Simulation summary

According to LAK on r2SCAN geometries, an H atom (of a hydroxyl; nearest O at 0.970 and 2.24 Å; its O has In at 2.19 Å (which has 5 O), In at 2.30 Å (6 O)) at interstitial H (charge -1; as a hydroxyl; nearest metals In at 2.5 Å, In at 2.7 Å, Ga at 2.9 Å, In at 3.0 Å and Ga at 3.0 Å) in InGaZnO4 in a low-density amorphous state at 5.53 g/cm³ (remark: such values missed their lab check, which had only other elements; a learned potential made the glass; it may ionize in a larger cell; metals trap two of the electrons, and in HSE06 such forms are almost never as stable as charge +1) has a ²H QCC (C_Q) of 0.291 MHz and an EFG asymmetry parameter η of 0.07.